BLYP run on Ag2Cu3NiSn2 in Pmm2, neutral nickel on the copper site (next to 4 Ag, 4 Cu and 4 Sn), 32-site supercell finished: density of states within about 0.4 eV of the Fermi level = 0.378 states/eV per atom